First-principles data

Task: estimate the PET-OMAD-S (machine-learned potential) result for monoclinic Mg6P2SbAs in C2/m, No. 12 (remark: doubtful: the cell and its end members may not have kept one structure).
Answer: formation energy referenced to the Cmme phases of Mg3PAs and Mg3PSb 3.237 meV/atom